First-principles data

[harmonic transition-state theory on rev-vdW-DF2] cyclo[CH2CH2CH2CH2CH2CH2]* → cyclo[CH2CH2CH2CH2CH2CH]* + H* on Rh(111) (remark: this method missed its lab check on barriers): log10 of the forward rate coefficient in s⁻¹ at 200 °C = 7.1, log10 of the forward rate coefficient in s⁻¹ at 300 °C = 8.1, log10 of the forward rate coefficient in s⁻¹ at 400 °C = 8.8, log₁₀(k_−1/s⁻¹), reverse step, per site with θ = 1 for each reacting adsorbate, T = 300 °C = 8.0, log10 γ at 300 °C, γ = reaction probability per gas-surface collision = -0.8
[RPBE//r²SCAN+rVV10] hydroxyl-covered MgO(111) with a starting bridging OH coverage of 13.1 nm⁻², after HF adsorption to 2.2 nm⁻², removal of one surface atom as MgF2(g), 0.92 nm² cell (remark: not checked against measurements; a rebuilt layer, which a real surface needn't reach; an upper bound): energy cost of removal at the easiest site found, with any ligands abstracted from the surface = 5.18 eV
[optB88-vdW//rev-vdW-DF2] the reaction AlI3* + ScI3* → AlI4* + ScI2* on Al/Sc-terminated Al3Sc(111) (remark: the same calculation in rev-vdW-DF2 missed its lab check; the barrier may be too low, as DFT didn't follow the whole path; only an estimate, as no saddle converged; the top lies below the separated reactants or products): E_act vs. separately adsorbed reactants = 1.04 eV
[HSE06] low quartz (SiO2), interstitial Pt, charge -1, spin 1/2, about C1 symmetry, nucleus: Pt with 1 Si at 2.20 Å and 2 O at 2.34 to 2.35 Å, part of the defect and with the most spin (remark: transition-metal guests' couplings missed their lab check; this charge is never the stable one; much of the isotropic part may be the PAW potential's error; the orbital term is left out, and may be large): ¹⁹⁵Pt principal hyperfine coupling constant (smallest in magnitude) = 14560 MHz, ¹⁹⁵Pt principal hyperfine coupling constant (second largest in magnitude) = 14679 MHz, ¹⁹⁵Pt hyperfine A-tensor eigenvalue of greatest magnitude = 14904 MHz, core-polarization part of the isotropic ¹⁹⁵Pt hyperfine coupling = -426 MHz
[harmonic transition-state theory on r²SCAN+rVV10//rev-vdW-DF2] cleavage of iodine from surface-bound AlClI2, with AlClI and I both staying adsorbed, on Al3Ti(110) terminated by aluminum (remark: the same calculation in rev-vdW-DF2 missed its lab check on barriers): log10 of the forward rate coefficient in s⁻¹ at 200 °C = 11.8, log10 of the forward rate coefficient in s⁻¹ at 300 °C = 11.9, log10 of the forward rate coefficient in s⁻¹ at 400 °C = 12.0, log₁₀(k_−1/s⁻¹), reverse step, per site with θ = 1 for each reacting adsorbate, T = 300 °C = 11.6, log10 γ at 300 °C, γ = reaction probability per gas-surface collision = 0.0
[r²SCAN] amorphous In-Ga-Zn oxide (In:Ga:Zn = 1:2:1), O atom (neighbours Ga at 1.91 Å (which has 3 O), Zn at 1.97 Å (4 O), Zn at 2.04 Å (4 O), In at 2.47 Å (6 O); 3.07 Å from the defect) at an O vacancy (charge +1; the missing O was bonded to 1 In and 2 Ga; nearest metals Ga at 1.6 Å, Ga at 2.8 Å, In at 2.8 Å, In at 2.9 Å and Zn at 3.2 Å) (remark: not checked against measurements; a learned potential made the glass; this form is never the stable one in HSE06): contact hyperfine parameter for O-17 = -45.3 MHz, smallest-magnitude principal value of the ¹⁷O hyperfine tensor = -34.7 MHz, intermediate-magnitude principal value of the ¹⁷O hyperfine tensor = -35.0 MHz, principal ¹⁷O HFCC (largest in magnitude) = -66.3 MHz
[r²SCAN+rVV10] 5-layer stack of MoS2 in AbA CaC AcA CaC AcA stacking, sites lettered from the bottom, anions in capitals (remark: not checked against measurements): zone-center VBM energy with the top-side vacuum level set to zero = -5.527 eV, VBM weight on layer 1 from the bottom = 10 %, VBM weight on layer 2 from the bottom = 31 %, VBM weight on layer 3 from the bottom = 35 %, VBM weight on layer 4 from the bottom = 21 %, VBM weight on layer 5 from the bottom = 4 %
[LDA] yttrium and fluorine co-doped monoclinic HfO2 (P21/c) with cation-site and anion-site dopant fractions of 12.5% and 6.25% respectively, stress-free, one quasi-random Hf28Y4O60F4 cell (remark: not checked against measurements): total energy difference with respect to the polar Pca2_1 polymorph = -40.9 meV per formula unit
[RPBE] interstitial F at the Σ5 (210)[001] symmetric tilt grain boundary in fluorite NiSi2, one solute atom per 1.30 nm² (remark: not checked against measurements; the cut leaves faces that lie above the crystal's plain ones): change in Griffith work of interfacial separation per solute atom (Rice-Wang, negative if embrittling), solute at the energetically preferred site on either fracture surface = -1.96 eV
[HSE06] Ga_Hf near the a-HfO2/a-InGaZn4O7 interface, 0.7 Å into the amorphous HfO2 from interface 1, at a site bonded to 5 O (remark: one site in one model; this method missed its lab check): +1/-1 trap level above the valence band edge of amorphous InGaZn4O7 = 1.29 eV, thermodynamic transition level (+1/-1), energy below the conduction band minimum of amorphous InGaZn4O7 = 1.19 eV, +1/-1 trap level above the valence band edge of amorphous HfO2 = 1.01 eV, thermodynamic transition level (+1/-1), energy below the conduction band minimum of amorphous HfO2 = 4.54 eV
[ωB97M-V/C-PCM//B3LYP-D4] the aqueous oxidation of the Si-As bond of Si(OH)3-AsH2 (a cluster model of arsenic-doped silicon) by HO2⁻, 3 further explicit waters, etchant at 1 mol/L, multistep oxidation (remark: this method missed its lab check): activation free energy at 25 °C (largest rise from the reactants or any earlier minimum) = 41.3 kJ/mol, base-10 logarithm of the per-bond Eyring rate in s⁻¹ at 25 °C and an etchant concentration of 1 mol L⁻¹ = 5.6
[ωB97M-V//ωB97X-D3(BJ)] gas-phase dissociative electron attachment e⁻ + CuCl(vtms) → CuCl⁻ + SiMe3(vinyl), vtms: vinyltrimethylsilane (remark: not checked against measurements): reaction threshold energy from thermochemistry at 0 K = 0.46 eV
[HSE06] Si, interstitial Co complexed with an Al substitutional, charge 0, spin 1, about C3v symmetry, nucleus: Si with 4 Si at 2.35 to 2.36 Å, 4.53 Å from the atom with the most spin, mean of 3 alike (remark: the isotropic part lacks core polarization): ²⁹Si HFC Axx (principal value of smallest magnitude) = -3.13 MHz, ²⁹Si hyperfine parameter A2 (principal values ordered by magnitude) = -3.26 MHz, ²⁹Si A-tensor eigenvalue of greatest magnitude = -4.47 MHz
[harmonic transition-state theory on RPBE//rev-vdW-DF2] the reaction SiH3Br* → SiH3* + Br* on Si-terminated Mo5Si3(110) (remark: the barrier may be too low, as DFT didn't follow the whole path; it probably has a faster way to split): log10 of the forward rate coefficient in s⁻¹ at 200 °C = 5.3, log10 of the forward rate coefficient in s⁻¹ at 300 °C = 6.6, log10 of the forward rate coefficient in s⁻¹ at 400 °C = 7.5, log₁₀(k_−1/s⁻¹), reverse step, per site with θ = 1 for each reacting adsorbate, T = 300 °C = -0.9, log10 γ at 300 °C, γ = reaction probability per gas-surface collision = -5.4
[r²SCAN+rVV10] bixbyite In2O3(111) with 3.4 bridging OH nm⁻², after Cl substitution of 2.3 OH nm⁻², 1.78 nm² cell: average Bader charge, before surface modification, on surface In atoms that receive 1 added Cl = 1.96 e, average Bader charge on surface In atoms with 1 added Cl, after surface modification = 1.93 e, average initial length of the In–O back bonds left unbroken by the modification, for surface In atoms that bond to 1 added Cl = 2.200 Å, avg. In-O back bond length, modified surface, intact bonds, surface In with 1 added Cl = 2.184 Å
[r²SCAN] GaP, vanadium replacing Ga, neutral, 2 unpaired electrons: V–P interatomic distance (4 closest P neighbours) = 2.37 Å, longitudinal force constant ΦL(V–P) for the 4 P atoms nearest to V = 7.7 eV/Å²
[ωB97M-V//ωB97X-D3(BJ)] gas-phase dissociation InCl(NMe2)⁺ (in loosely held pieces) → In(NMe2)⁺ + Cl (remark: not checked against measurements): dissociation energy D_0 = 4.00 eV
[PBEsol] Al in Fm-3m, open step along [11-2] on the (111) surface, unreconstructed, one layer high (remark: the same calculation in r2SCAN+rVV10 missed its lab check; not converged with the slab's thickness or the k-mesh): ratio of step energies (this one's per length to that of the A step (close-packed, with a square microfacet)) = 1.07
[r²SCAN] alpha-Al2O3 in R-3c, interstitial H complexed with Cl replacing O, charge +2, C1 symmetry, local vibrational mode: the highest of 3, mainly a stretch of O-H: fractional contribution of the defect's hydrogen atom to the kinetic energy of the mode = 0.94, mode kinetic energy fraction on O at 0.99 Å from the defect's H = 0.06, angle between the c axis and the displacement of the defect H atom = 39 degrees
[HSE06 on r²SCAN geometries] amorphous In-Ga-Zn oxide (In:Ga:Zn = 1:1:4), O atom (bonded to 3 In and 1 Zn; 3.55 Å from the defect) at interstitial H (charge -1; as a hydroxyl; nearest metals Zn at 2.2 Å, Zn at 2.4 Å, Zn at 2.4 Å, Ga at 2.6 Å and In at 2.9 Å) (remark: such values missed their lab check; a learned potential made the glass; it may ionize in a larger cell; metals trap two of the electrons, and in HSE06 such forms are almost never as stable as charge +1): ¹⁷O C_Q = 4.41 MHz
[r²SCAN] the D022 Al3Ti(112) / 7 atomic planes of Ta-terminated rock-salt TaN(111) / D022 Al3Ti(112) junction, listed from the bottom up, matched at 3:10:3 surface cells, strained by up to 1.5%, each crystal's close-packed rows turned from the last one's by 28° then 28°, the two leads aligned (remark: this method missed its lab check; an idealized interface; it has moments that may be an artifact): interfacial work of adhesion, TaN to upper Al3Ti = 3.92 J m⁻²
[r²SCAN with semicore states] a-InGaZnO (In:Ga:Zn = 2:2:1), O atom (bonded to 2 In and 1 Ga at 1.86 to 2.19 Å), defect-free, quenched sample 8 (remark: such values missed their lab check; a learned potential made the glass; the sign means little, as η is near 1): ¹⁷O C_Q = -4.12 MHz
[HSE06 on r²SCAN+rVV10 geometries] wurtzite AlN with In on 8.33% of the cation sites, with the dopants filling whole columns along c, stress-free, Al44In4N48 cell, uniform polarization reversal through the layered hexagonal structure: theoretical bandgap (at the transition state) = 3.99 eV
[LDA on PBEsol geometries] Al3Zr in Pm-3m, anti-site disordering, long-range order parameter 0.74, where 1 is ordered and 0 random: electronic density of states at the Fermi energy, N(EF) = 0.44 states/(eV atom), ΔE per atom with respect to the ideal crystal = 0.123 eV/atom